First-principles data

Q: What does r²SCAN give for monoclinic LaGaSi in C2/m?
A: The mean distance d_avg of the 4 nearest atoms from the Si site is 2.697 angstrom.

Task: estimate the r²SCAN result for monoclinic SiGe9 in Cm.
Answer: mean distance d_avg of the 4 nearest atoms from the Si site 2.412 angstrom

Q: What does HSE give for monoclinic Cd2Si2AsP3 in C2?
A: The mean distance d_avg of the 4 nearest atoms from the Si site is 2.282 angstrom.